DFT results

r2SCAN predicts that In5S8 in F-43m has a reflectance (450 nm) of 21 %, a reflectance (550 nm) of 20 %, a reflectance (633 nm) of 18 % and a reflectance (650 nm) of 18 %.

r2SCAN predicts that NiZnSn in F$\bar{4}$3m, cubic has a reflectance (450 nm) of 52 %, a reflectance (550 nm) of 44 %, a reflectance (633 nm) of 53 % and a reflectance (650 nm) of 55 %.

r2SCAN gives ScMg5 in P4/mmm a reflectance (450 nm) of 80 %, a reflectance (550 nm) of 78 %, a reflectance (633 nm) of 78 % and a reflectance (650 nm) of 78 %.

r2SCAN gives Nb3Zn3C in Fd-3m a reflectance (450 nm) of 46 %, a reflectance (550 nm) of 52 %, a reflectance (633 nm) of 53 % and a reflectance (650 nm) of 53 %.